{"compound": "Th4OsCSb2 (10-13)", "space_group": "P-3m1", "method": "DFT-r2SCAN", "WF [eV]": 3.72}
{"compound": "rhombohedral BaTiO3", "space_group": "R3m", "method": "DFT-r2SCAN", "hydrostatic piezoelectric charge coefficient [pC/N]": 23.5, "minimum principal strain per unit electric field along the polar axis [pC/N]": 5.3, "maximum shear piezoelectric coefficient [pC/N]": 330.1, "largest squared coupling factor of the thickness-shear mode [%]": 78.5}
{"compound": "NaThS2", "space_group": "R-3m", "method": "r2SCAN+rVV10", "V/N [A^3/atom]": 23.5}
{"compound": "HfSe", "space_group": "P-6m2", "method": "DFT-r2SCAN", "B_0 [GPa]": 136}
{"compound": "TlYTe4", "space_group": "I4/mcm", "method": "DFT-HSE06", "theoretical direct band gap [eV]": 1.67}
{"compound": "V2NH", "space_group": "P-3m1", "method": "DFT-PBEsol", "V/N [A^3/atom]": 8.0}
{"compound": "SmOs4B4", "space_group": "P42/n", "method": "DFT-r2SCAN", "formation energy per atom [eV atom⁻¹]": -0.44}
{"compound": "Mg6BiSbN2", "space_group": "Fm-3m", "method": "r2SCAN+rVV10", "net spin moment [μ_B/atom]": 0.00}
{"compound": "molybdenum triiodide (MoI3)", "space_group": "Pmmn", "method": "r2SCAN+rVV10", "net spin moment [μ_B/atom]": 0.00}
{"compound": "BeSiN2", "space_group": "Pmc21", "method": "an optimally tuned hybrid", "theoretical energy band gap [eV]": 7.25}
{"compound": "Se8S", "space_group": "P2/c", "system": "temperature: 600, bands: hse06, carriers: electrons, doping: 19", "method": "r2SCAN's bands fitted to HSE06's (with spin-orbit coupling)", "bandgap of the input band structure (HSE06 with SOC) [eV]": 1.55}
{"compound": "HfSn6S8", "space_group": "Fm-3m", "method": "DFT-HSE06", "theoretical direct band gap [eV]": 0.64, "theoretical band gap with SOC [eV]": 0.57}
{"compound": "cesium perrhenate (CsReO4)", "space_group": "P21/c", "method": "PBE0", "static dielectric constant κ": 5.2}
{"compound": "Hg2Cd2GeS6", "space_group": "Cc", "method": "r2SCAN+rVV10", "V/N [A^3/atom]": 23.3}
{"compound": "RbTlEr4Ta2W4O24", "space_group": "P21", "method": "PBE0", "optical dielectric constant": 2.66}
{"compound": "Zr4O5N2", "space_group": "I4cm", "method": "DFT-r2SCAN", "shear elastic modulus [GPa]": 115, "modulus of elasticity [GPa]": 296}